Simulation summary

formula & system & theory & remark & initial-state O 1s binding-energy shift (relative to its element's mean in the defect-free film) [eV] & initial-state O 1s binding-energy shift (relative to the same atom without the defect) [eV] \\
\hline
non-crystalline In–Ga–Zn oxide with [In]:[Ga]:[Zn] = 3:2:1 & O atom (bonded to 3 In and 1 Zn; 3.68 Å from the defect) at interstitial H (charge +1; as a hydroxyl; nearest metals Zn at 2.3 Å, In at 2.4 Å, In at 2.6 Å, In at 2.7 Å and In at 3.5 Å) & r²SCAN & not checked against measurements; a learned potential made the glass; without the cell's charged background, about 0.2 eV higher per unit of positive charge; with the core hole its sign may differ & -0.07 & 0.18 \\
amorphous oxide of In and Zn in the atomic ratio 1:3 & O atom (bonded to 1 In and 3 Zn; 2.78 Å from the defect) at an O vacancy (charge 0; the missing O was bonded to 1 In and 3 Zn; nearest metals Zn at 1.5 Å, Zn at 1.5 Å, In at 2.1 Å, Zn at 2.5 Å and Zn at 3.0 Å) & r²SCAN & not checked against measurements; a learned potential made the glass; it may ionize in a larger cell; with the core hole its sign may differ & 0.28 & 0.14 \\
amorphous Ga-Zn oxide (Ga:Zn = 2:1) & O atom (bonded to 2 Ga and 1 Zn; 2.75 Å from the defect) at an O vacancy (charge 0; the missing O was bonded to 2 Ga and 1 Zn; nearest metals Ga at 1.5 Å, Ga at 1.6 Å, Zn at 1.6 Å, Zn at 3.7 Å and Ga at 3.8 Å) & r²SCAN & not checked against measurements; a learned potential made the glass; with the core hole its sign may differ & -0.16 & 0.15 \\
amorphous oxide of In and Ga in the atomic ratio 2:1 & O atom (bonded to 2 In and 2 Ga; 3.75 Å from the defect) at interstitial H (charge +1; as a hydroxyl; nearest metals In at 2.5 Å, In at 2.7 Å, Ga at 2.7 Å, In at 2.7 Å and In at 2.9 Å) & r²SCAN & not checked against measurements; a learned potential made the glass; without the cell's charged background, about 0.2 eV higher per unit of positive charge; with the core hole its sign may differ & -0.01 & 0.15 \\
amorphous In-Ga-Zn oxide (In:Ga:Zn = 2:3:1) & O atom (bonded to 2 In and 1 Ga; to 2 In and 2 Ga without the defect; 1.95 Å from the defect) at an O vacancy (charge +2; the missing O was bonded to 1 In and 2 Ga; nearest metals In at 2.0 Å, Ga at 2.3 Å, Ga at 2.5 Å, Ga at 3.5 Å and Ga at 3.7 Å) & r²SCAN & not checked against measurements; a learned potential made the glass; includes a lasting rearrangement of the glass; without the cell's charged background, about 0.2 eV higher per unit of positive charge; with the core hole its sign may differ & -0.24 & -0.10 \\
non-crystalline In–Ga–Zn oxide with [In]:[Ga]:[Zn] = 2:1:3 & O atom (neighbours Ga at 1.89 Å (which has 5 O), In at 2.15 Å (5 O), In at 2.16 Å (6 O); 2.78 Å from the defect) at interstitial H (charge -1; as H on metal; nearest metals Zn at 1.9 Å, In at 1.9 Å, Zn at 2.1 Å, Zn at 2.2 Å and In at 3.4 Å) & r²SCAN & not checked against measurements; a learned potential made the glass; usually not the lowest form at this charge; includes a lasting rearrangement of the glass; without the cell's charged background, about 0.2 eV higher per unit of positive charge; with the core hole its sign may differ & -0.45 & -0.50 \\
amorphous In-Zn oxide (In:Zn = 2:1) & O atom (bonded to 2 In and 1 Zn; 3.24 Å from the defect) at two interstitial H from a split H2 (charge 0; as one H on metal and a hydroxyl; the metals nearest to either H are Zn at 1.8 Å, In at 2.0 Å, Zn at 2.5 Å, In at 2.6 Å and In at 2.6 Å) & r²SCAN & not checked against measurements; a learned potential made the glass; with the core hole its sign may differ & -0.41 & 0.05 \\
non-crystalline In–Ga–Zn oxide with [In]:[Ga]:[Zn] = 1:4:1 & O atom (neighbours Ga at 1.86 Å (which has 5 O), Ga at 1.86 Å (3 O); 3.15 Å from the defect) at an O vacancy (charge 0; the missing O was bonded to 3 Ga; nearest metals Ga at 1.5 Å, Ga at 1.7 Å, Ga at 2.5 Å, Ga at 3.3 Å and Ga at 3.5 Å) & r²SCAN & not checked against measurements; a learned potential made the glass; with the core hole its sign may differ & -0.38 & -0.27 \\